First-principles data

Y3Zn2Al3 [Cmcm] by HSE06 -> calculated energy gap 0.0 eV
AlAsGa2Se3(010) surface [Cm, no. 8], 5.8 Å thick film by HSE06 (remark: doubtful: the cell's symmetry or starting geometry may have kept it from a lower structure) -> calculated energy gap 1.3 eV